At the DD-PBE0+SOC level, monoclinic ordered Hg₀.₂₅Zn₀.₇₅S₀.₅Se₀.₅ (Pm, No. 6) (under uniaxial strain of +2% in the [100] direction) shows a computed band gap of 1.7 eV.
According to HISS, tetragonal Br4 I2 Rb2 Te1 (I4/m, No. 87) has a computed band gap of 2.6 eV.
At the HSE06+D3(BJ) level, trigonal Hf1 Pt3 S8 (P3̄m1, No. 164) shows a computed band gap of 0.4 eV.
At the HSE06 level, tetragonal copper manganese tin sulfide (I4̄, No. 82) (remark: not the ground state; doubtful) shows a computed band gap of 1.0 eV. As measured, Cu2MnSnS4 (stannite, I-42m) has a band gap of 1.59 eV (direct).